Calculated properties

compound, space group, case, method, remark, substitution energy [eV]
tetragonal WO3, P4/ncc, "Cd_W, 1 in every 8 substituted", DFT-LDA, doubtful: it includes the strain energy of another functional's geometry, 12.70
Mo3Te4, R-3, "I substituting for Te (3-fold site), 1 in 16", WC, doubtful: it includes the strain energy of another functional's geometry, -0.47
Cd3Zn5Te8, Pmm2, "Cl substituting for Te (site 5 of 6), 1 in 16", HSE, doubtful, 0.93
Zn4SeTe3, P-43m, "P_Se, 1 in every 4 substituted", PET-OMAD-S (machine-learned potential), -, 1.19
β-Mn3Al9Si, -, "Mg_Mn, 1 in every 6 substituted", SOGGA, doubtful, 2.31
D022 NbAl3, I4/mmm, "Ni_Al (site 1 of 2), 1 in every 27 substituted", PET-OMat-S (machine-learned potential), -, 0.79
TiSn3SSe7, P3m1, "Fe_Ti, 1 in every 4 substituted", BEEF-vdW, -, 3.20
TiIrP, P31m, "S substituting for P (9-fold site), 1 in 9", DFT-LDA, doubtful: it includes the strain energy of another functional's geometry, 0.53
LaZnC, C2/m, "Ga_Zn, 1 in every 8 substituted", vdW-DF-C09, doubtful: it includes the strain energy of another functional's geometry, -0.76
D019 WIr3, -, "Lu_W, 1 in every 6 substituted", r²SCAN, -, -1.36
Mg3Ge2, P43212, "In substituting for Ge, 1 in 16", r2SCAN-L, doubtful: it includes the strain energy of another functional's geometry, 0.27
Fe3Co5, P4mm, "Cr_Fe (site 1 of 3), 1 in every 12 substituted", r2SCAN+rVV10, doubtful: it includes the strain energy of another functional's geometry, 0.98
Y2RuNi, P4/mmm, "Ta_Y, 1 in every 16 substituted", DFT-LDA, doubtful: it includes the strain energy of another functional's geometry, 0.16
CaPdIn5, P4/mmm, "Mg_In (11-fold site), 1 in every 20 substituted", GGA-PBEsol, -, -0.13
RbC2N2I3, Pmmn, "Te_I (1-fold site), 1 in every 12 substituted", GGA-PBEsol, -, 1.29
Y6As2PTe3, P-1, "Se_Te (site 2 of 2), 1 in every 9 substituted", HSE, -, -0.70